DFT results

4-layer WS2 with AbA BcB AbA BcB stacking, anion positions in capital letters, lowest atomic plane first; LDA (remark: not checked against measurements); fixed lattice constant (a = a_monolayer) 3.131 Å; electrostatic potential of the top vacuum region relative to the bottom one -80.5 mV; perpendicular 2D polarization P_⊥ (positive from bottom to top) -0.713 pC/m
tantalum disilicide (TaSi2) (P6422), (10-11) facet, outer planes as cut: Ta/TaSi/Si/Si at depths of 0.0/0.6/1.1/1.7 Å; RPBE//rev-vdW-DF2 (remark: not checked against measurements); E_surf (at mid-range chemical potentials) 2.69 J m-2
pristine copper (111) substrate, Ta atom (bonded to 5 Cl, and to 2 Cu of the surface) of intact adsorbed TaCl5, surface coverage 1.14 nm⁻²; PBEsol ΔSCF on r2SCAN+rVV10 geometries (remark: its lab check passed, but had no case like this; its calibration, in a metal, may not carry over; less sure for a transition metal in a compound); Ta 4f7/2 core-electron binding energy (CEBE) from E_F on a scale anchored to one measured line 24.36 eV
single Cs adatom on a free-standing pristine 1T-TiS2 monolayer, saddle-point geometry for through-sheet diffusion; r2SCAN+rVV10; structural deformation energy of the sheet 5.62 eV